MgTaRuIr (F-43m), (110) surface | r²SCAN | surface energy: 2.64 J m⁻²
CaLaMgTaO6 (Pc), (110) surface | r²SCAN | surface energy: 1.45 J m⁻²
B2 CoSi(211) surface | r²SCAN | surface energy: 1.28 J m⁻²
hexagonal Zr₁₂Cu₅N₁₈(112̄0) surface (P6̄2m, No. 189) | PBEsol | surface energy: 1.45 J m⁻²
tetragonal BeTe(100) surface (P4₂/mnm, No. 136) | r2SCAN+rVV10 | surface energy: 0.39 J m⁻²
cubic Pb₄IrCa₁₂(110) surface (Im3̄m, No. 229) | r²SCAN | surface energy: 0.73 J m⁻²
hexagonal Ir₃Re(101̄0) surface (P6₃/mmc, No. 194) | r²SCAN | surface energy: 2.86 J m⁻²
Rh6RuTe8 (P-3m1), (20-21) surface | r2SCAN+rVV10 | surface energy: 0.82 J m⁻²